Computed values

We ran HSE06 on the (001) surface of Ni2SnAs in Pmmn (19.5 Å film) (remark: doubtful: it includes the strain energy of another functional's geometry) and found that its surface energy σ is 1.16 J m-2.
We ran PBEsol on CsHgInCl<sub>6</sub> (cesium mercury indium chloride) in P312 and found that its electron effective mass m* is 0.64 m_0.
We ran MACE-MPA-0 (machine-learned potential) on Nb<sub>4</sub>Mo intermetallic in I4/m and found that its E<sub>f</sub> is -0.06 eV/atom.
When C substituting for N (site 1 of 4) in ZrTi6N7 in I4/mmm (14.3% C) is calculated with PBEsol, the density of states within about 0.4 eV of the Fermi energy is 0.374 states/eV per atom.
We ran SCAN on Sb<sub>3</sub>As in R-3m and found that its calculated bandgap is 0.00 eV.
When the (11-20) face of CdTlSbBr<sub>6</sub> in P312 (14.3-Å-thick slab) is calculated with PBEsol, the EA is 3.70 eV.
We ran r2SCAN on Tl<sub>2</sub>PdBr<sub>4</sub> (thallium palladium bromide) in P4/mmm and found that its unit-cell parameter a is 7.498 angstrom and its cell parameter along the c axis is 4.339 angstrom.
We ran r2SCAN on the (101) face of Pt<sub>5</sub>Zn<sub>4</sub>Ga intermetallic in P4/mmm (8.4-Å-thick slab) and found that its density of states within about 0.2 eV of the Fermi energy is 0.268 states/eV per atom.
When the (10-11) face of MgNi<sub>6</sub>Ga<sub>8</sub> intermetallic in R-3 (11.2-Å-thick slab) is calculated with r2SCAN+rVV10, the surface energy σ is 1.99 J m-2.
We ran r2SCAN+SOC on the (110) face of Zr<sub>3</sub>Ti<sub>2</sub>Ag intermetallic in P4/mmm (8.7-Å-thick slab) and found that its density of states within about 0.2 eV of the Fermi energy is 1.272 states/eV per atom.
When Zr<sub>5</sub>Zn intermetallic in P4/mmm is calculated with r2SCAN+SOC, the E<sub>f</sub> is -0.07 eV/atom.
We ran rev-vdW-DF2 on Mo-site Hf in TaWMo<sub>2</sub>Se<sub>8</sub> (tantalum tungsten molybdenum selenide) in P-6m2 (substitution level 1/6) and found that its substitutional energy is -0.70 eV.
We ran PBEsol on Ag5Sn in C2/m and found that its calculated bandgap is 0.00 eV.
We ran PBEsol on Ga-site Sn (site 1 of 2) in Ga<sub>2</sub>Mg<sub>3</sub>Si<sub>3</sub>N<sub>8</sub> in P-4 (substitution level 1/4) and found that its calculated largest gap near E<sub>F</sub> is 2.574 eV and its calculated E<sub>gap</sub> (HOMO-LUMO) is 0.000 eV.
When a neutral vacant La site in LaPt<sub>2</sub>ZnSi (lanthanum platinum zinc silicide) in P4/nmm (30-atom cell, chemical potentials of the pure elements) is calculated with PET-OMAD-S (machine-learned potential), the ΔE<sub>f</sub> is 4.06 eV.
When Na<sub>10</sub>LiCuAs<sub>4</sub> (sodium lithium copper arsenide) in P2/m is calculated with PBEsol, the calculated bandgap is 0.15 eV.
When a neutral vacant Sb site in Ca<sub>2</sub>MgSbBi in Cmc2<sub>1</sub> (30-atom cell, chemical potentials of the pure elements) is calculated with vdW-DF3-opt2 (remark: doubtful: it includes the strain energy of another functional's geometry), the ΔE<sub>f</sub> is 3.56 eV.
When ZrHf<sub>4</sub>S<sub>8</sub>Te<sub>2</sub> in C2/m is calculated with vdW-DF2, the calculated bandgap is 0.00 eV.
When the (010) face of Sc<sub>3</sub>TaNb<sub>2</sub>C<sub>6</sub> (scandium tantalum niobium carbide) in C2/m (4.8-Å-thick slab) is calculated with rev-vdW-DF2 (remark: doubtful: it includes the strain energy of another functional's geometry), the surface energy σ is 3.44 J m-2.
When RbLiSe in P4/nmm is calculated with HSE06, the calculated minimum direct band gap is 3.518 eV.
When a neutral Li vacancy (site 3 of 3) in Li2US3 in C2/m (36-atom cell, from the pure elements) is calculated with SevenNet-0 (machine-learned potential), the ΔE<sub>f</sub> is 1.68 eV.
We ran r2SCAN on the (100) face of Sr<sub>3</sub>AsBi in Pmmn (4.8-Å-thick slab) and found that its ionization potential is 2.85 eV.
We ran r2SCAN+SOC on Au<sub>3</sub>Ag<sub>12</sub>Cu intermetallic in P4/mmm (remark: doubtful) and found that its density of states within about 0.4 eV of the Fermi energy is 0.281 states/eV per atom.
We ran HSE03 on the (010) face of beta-GaNaO<sub>2</sub> (7.2-Å-thick slab) and found that its ionization potential is 6.66 eV.